## HfZrO4 [Pc], S on O's site, polar orthorhombic phase, Hf and Zr in alternate (001) planes, charge +2, at a 3-fold site of O, C1 symmetry
PBEsol at r2SCAN's lattice results
bond length S-O (at the defect): 1.702 Å